[HISS] peroxide-type STH defect (q = +2) in a-InGaZnO (In/Ga/Zn = 5/1/6), on atoms within a few Å of an O site at the top of the valence band, originally bonded to Ga at 1.88 Å, Zn at 2.00 Å, In at 2.15 Å, Zn at 2.17 Å (remark: a learned potential made the glass; not checked against measurements, and a related check on crystals missed; one site in one model; includes a lasting rearrangement of the glass): (2+/0) transition level below the conduction band = 1.83 eV, (2+/0) transition level above the valence band = 1.20 eV
[HSE] peroxide-type STH defect (q = +2) in a-InGaZnO (In/Ga/Zn = 2/1/2), on atoms within a few Å of an O site at the top of the valence band, originally bonded to In at 2.06 Å, In at 2.08 Å, Zn at 2.09 Å, Zn at 2.20 Å (remark: a learned potential made the glass; not checked against measurements, and a related check on crystals missed; one site in one model): (2+/0) transition level below the conduction band = 1.63 eV, (2+/0) transition level above the valence band = 0.63 eV
[r²SCAN] amorphous InGaZnO4 with one O atom replaced by N, O site originally coordinated by Ga (1.84 Å), Zn (1.96 Å) and In (2.19 Å) (remark: a learned potential made the glass; not checked against measurements, and a related check on crystals missed; a single hole may be bound too weakly; one site in one model; includes a lasting rearrangement of the glass): (1+/0) donor level below the conduction band = 1.06 eV, (0/1-) acceptor level below the conduction band = 0.13 eV, (1+/0) donor level above the valence band = 0.38 eV, (0/1-) acceptor level above the valence band = 1.31 eV
[HSE06 (relaxed in HSE06)] interstitial H in a non-crystalline In-Ga-Zn mixed oxide (In:Ga:Zn = 1:1:4 by moles of metal), mean value over the sites (remark: a learned potential made the glass; not checked against measurements; the RPA puts such levels lower in energy): depth of the (+1/-1) level below the conduction band edge with only the hydride included in charge state -1 = -0.78 eV
[DD-PBE0] H interstitial in an amorphous In-Zn mixed oxide (In:Zn = 5:1 by moles of metal), mean value over the sites (remark: a learned potential made the glass; not checked against measurements): depth of the (+1/-1) level below the conduction band edge with only the hydride included in charge state -1 = -1.12 eV
[HSE] F on O's site in amorphous In-Ga oxide (In:Ga = 3:1), at an O site originally bonded to In at 2.15 Å, In at 2.16 Å, In at 2.17 Å, In at 2.21 Å (remark: a learned potential made the glass; not checked against measurements; one site in one model; in a larger cell the conduction band may take its electrons): (1+/1-) transition level below the conduction band = -0.75 eV
[DD-PBE0] O-site N in amorphous Ga-Zn mixed oxide ([Ga]:[Zn] = 1:1), on a threefold-coordinated O site with Ga (1.83, 1.84 Å) and Zn (1.98 Å) neighbors in the pristine host (remark: a learned potential made the glass; not checked against measurements, and a related check on crystals missed; a single hole may be bound too weakly; one site in one model): (1+/0) donor level below the conduction band = 3.25 eV, (0/1-) acceptor level below the conduction band = 1.89 eV, (1+/0) donor level above the valence band = 1.10 eV, (0/1-) acceptor level above the valence band = 2.46 eV
[HSE] oxygen vacancy in amorphous In2O3, realization no. 6 of the 180-atom cell (remark: a learned potential made the glass; not checked against measurements; the RPA puts such levels lower in energy; corrected for the glass's own relaxation): energy separation E_C − E_T for the +2/0 transition between the lowest-energy sites of the two charge states = -0.60 eV
[r²SCAN] N on O's site in amorphous In-Zn oxide (In:Zn = 2:1), at an O site originally bonded to In at 2.11 Å, In at 2.14 Å, In at 2.16 Å, Zn at 2.39 Å (remark: a learned potential made the glass; not checked against measurements, and a related check on crystals missed; a single hole may be bound too weakly; one site in one model; in a larger cell the conduction band may take its electrons): (1+/0) donor level below the conduction band = 0.08 eV, (0/1-) acceptor level below the conduction band = -0.38 eV, (1+/0) donor level above the valence band = 0.82 eV, (0/1-) acceptor level above the valence band = 1.29 eV
[HSE] substitutional F at the O site in a-InGaZnO with In:Ga:Zn = 3:1:2, O site originally coordinated by four In atoms at 2.08, 2.16, 2.20 and 2.28 Å (remark: a learned potential made the glass; not checked against measurements; one site in one model): (1+/1-) transition level below the conduction band = -0.61 eV
[r²SCAN] an interstitial O2 molecule in amorphous In-Ga oxide (In:Ga = 2:1), at a site beside a void where it rests at charge 0 as a triplet O2 molecule, with O bonded to no metal, and O bonded to no metal (remark: a learned potential made the glass; not checked against measurements, and a related check on crystals missed; one site in one model; includes a lasting rearrangement of the glass): (0/2-) transition level below the conduction band = 0.07 eV, (1-/2-) double acceptor level below the conduction band = 0.27 eV
[DD-PBE0] O-site N in amorphous In-Zn mixed oxide ([In]:[Zn] = 1:1), at an O site with original bond lengths of 1.92, 1.96 and 2.04 Å (Zn–O) and 2.21 Å (In–O) (remark: a learned potential made the glass; not checked against measurements, and a related check on crystals missed; one site in one model; includes a lasting rearrangement of the glass): (1+/1-) transition level below the conduction band = 0.40 eV, (1+/1-) transition level above the valence band = 2.20 eV
[HISS] peroxide-type STH defect (q = +2) in a-InGaZnO (In/Ga/Zn = 3/2/1), in the few-Å vicinity of a VBM O atom, initially threefold coordinated (Zn 1.90 Å, In 2.08 Å, In 2.10 Å) (remark: a learned potential made the glass; not checked against measurements, and a related check on crystals missed; one site in one model): (2+/0) transition level below the conduction band = 1.90 eV, (2+/0) transition level above the valence band = 1.47 eV
[HISS] substitutional Cl at the O site in a-InGaZnO with In:Ga:Zn = 2:2:1, on a threefold-coordinated O site with Ga (1.83, 1.87 Å) and In (2.19 Å) neighbors in the pristine host (remark: a learned potential made the glass; not checked against measurements; one site in one model): (1+/1-) transition level below the conduction band = 0.02 eV
[HISS] interstitial O2 in an amorphous In–Ga–Zn oxide with atomic ratio In:Ga:Zn = 2:1:1, site by a void, relaxed structure for q = 0: triplet O2, r(O–Zn) = 2.49 Å at one end, no O–metal bond at the other (remark: a learned potential made the glass; not checked against measurements, and a related check on crystals missed; one site in one model): (0/2-) transition level below the conduction band = 0.88 eV, (0/1-) acceptor level below the conduction band = 1.10 eV, (1-/2-) double acceptor level below the conduction band = 0.66 eV
[HSE06 (relaxed in HSE06)] an O vacancy in amorphous In-Ga oxide (In:Ga = 1:2), 180-atom sample no. 7 (remark: a learned potential made the glass; not checked against measurements; the RPA puts such levels lower in energy): energy separation E_C − E_T for the +2/0 transition between the lowest-energy sites of the two charge states = -0.17 eV
[HISS] N on O's site in amorphous In-Ga-Zn oxide (In:Ga:Zn = 3:1:1), at an O site originally bonded to Zn at 1.91 Å, In at 2.02 Å, In at 2.03 Å (remark: a learned potential made the glass; not checked against measurements, and a related check on crystals missed; a single hole may be bound too weakly; one site in one model): (1+/0) donor level below the conduction band = 0.84 eV, (0/1-) acceptor level below the conduction band = 0.84 eV, (1+/0) donor level above the valence band = 2.28 eV, (0/1-) acceptor level above the valence band = 2.27 eV
[DD-PBE0] F on O's site in amorphous Ga2O3, at an O site originally bonded to Ga at 1.86 Å, Ga at 1.86 Å, Ga at 1.89 Å (remark: a learned potential made the glass; not checked against measurements; one site in one model; may include the glass's own relaxation): (1+/1-) transition level below the conduction band = 0.56 eV
[HSE06 (relaxed in HSE06)] substitutional N at the O site in a-InGaZnO with In:Ga:Zn = 5:1:3, O site originally coordinated by Ga (1.79 Å), Zn (1.88 Å) and In (2.10 Å) (remark: a learned potential made the glass; not checked against measurements, and a related check on crystals missed; the RPA puts such levels lower in energy; one site in one model): (1+/1-) transition level below the conduction band = -0.02 eV
[HISS] substitutional N at the O site in a-InGaZnO with In:Ga:Zn = 2:1:3, O site, defect-free cell: d(O–Ga) = 1.86 Å, d(O–Zn) = 1.99, 2.07 Å, d(O–In) = 2.24 Å (remark: a learned potential made the glass; not checked against measurements, and a related check on crystals missed; a single hole may be bound too weakly; one site in one model): (1+/0) donor level below the conduction band = 1.48 eV, (0/1-) acceptor level below the conduction band = 1.85 eV, (1+/0) donor level above the valence band = 1.67 eV, (0/1-) acceptor level above the valence band = 1.30 eV
[HSE] Cl on O's site in amorphous Ga-Zn oxide (Ga:Zn = 2:1), at an O site originally bonded to Ga at 1.84 Å, Ga at 1.86 Å, Ga at 1.87 Å (remark: a learned potential made the glass; not checked against measurements; one site in one model; the ion has left its site, so it's more like an interstitial near a neutral vacancy): (1+/1-) transition level below the conduction band = 0.58 eV
[r²SCAN] O-site N in amorphous Ga-Zn mixed oxide ([Ga]:[Zn] = 5:1), at the position of a host O atom formerly bound to Ga (1.83 Å), Ga (1.84 Å) and Ga (1.92 Å) (remark: a learned potential made the glass; not checked against measurements, and a related check on crystals missed; the RPA puts such levels lower in energy; one site in one model): (1+/1-) transition level below the conduction band = 1.73 eV
[HISS] peroxide-type STH defect (q = +2) in a-InGaZnO (In/Ga/Zn = 1/3/6), location: within a few Å of O (VBM site), original bonds: Zn 1.96 Å, Zn 1.96 Å, Zn 2.02 Å, Zn 2.04 Å (remark: a learned potential made the glass; not checked against measurements, and a related check on crystals missed; one site in one model): (2+/0) transition level below the conduction band = 2.15 eV, (2+/0) transition level above the valence band = 1.27 eV
[HSE] interstitial O2 in an amorphous In–Ga–Zn oxide with atomic ratio In:Ga:Zn = 1:3:2, site beside a cavity, triplet O2 when q = 0, no metal–O bond at either end (remark: a learned potential made the glass; not checked against measurements, and a related check on crystals missed; one site in one model): (0/2-) transition level below the conduction band = 0.49 eV, (0/1-) acceptor level below the conduction band = 0.64 eV, (1-/2-) double acceptor level below the conduction band = 0.35 eV